FeGaMn2 [No. 44] | r²SCAN+DMFT at 600 K with a fixed double counting | DMFT-calculated visible light transmission (VLT) through a 10 nm metal layer: 22 % | calculated paramagnetic-state gap in the dynamical mean-field theory calculation of optical properties: 0.0 eV | conductivity spectral weight from 0 to 0.5 eV in DMFT, normalised to its band-theory value: 60 % | α(5000 nm) from DMFT: 24.4 per μm | DMFT reflectance at 5000 nm: 81 % | solar absorptance α_s of a planar surface (DMFT): 38.6 %